Simulation summary

| Compound | Case | Theory | Remark | Standard deviation over atoms of the initial-state O 1s shift [eV] | Lowest initial-state O 1s binding-energy shift (relative to their mean) [eV] | Highest initial-state O 1s binding-energy shift (relative to their mean) [eV] |
|---|---|---|---|---|---|---|
| amorphous multicomponent oxide with In, Ga and Zn cations in a mole ratio of 3:2:1 | 102 O atoms, defect-free, melt-quenched sample 8 | r2SCAN | not checked against measurements; a learned potential made the glass | 0.37 | -0.64 | 1.36 |